{"formula": "IrCl(CO)3 adsorbed on Ir(111) precovered with 5.8 CO per nm²", "case": "1.03 nm² cell", "xc": "rev-vdW-DF2", "remark": "this method missed its lab check on clean surfaces; the layer rearranges into a higher form than its reference, and a lower one may exist; it may split as it lands", "change in E_ads with respect to the pristine surface (positive = less strongly bound) [eV]": 0.86}
{"formula": "Mo2C", "sg": "Pbcn", "case": "Mg migration by the vacancy mechanism, on Mo's site, paired with a vacancy of Mo, axes a < c < b", "xc": "r²SCAN", "QTAIM (Bader) net atomic charge of Mg at the saddle point [e]": 1.65, "magnetic moment of Mg at the transition state [Bohr magnetons]": 0, "transition-state relaxation volume [Å^3]": -1.0, "closest Mg-C contact in the saddle-point configuration [angstrom]": 2.16}